- Ir (111), bare, (cyclopentadienyl)tris(dimethylamido)hafnium adsorbed, 1.02 nm² cell: optB88-vdW//r²SCAN+rVV10 (remark: not checked against measurements; crowded by its periodic images; the adsorbed molecule has a nearly broken bond) E_ads of the molecule (negative = bound) -3.11 eV